ScGa2 (P6/mmm) by hybrid DFT (HSE06) (remark: without LO-TO splitting) -> highest-frequency Γ mode without LO–TO splitting 236 cm⁻¹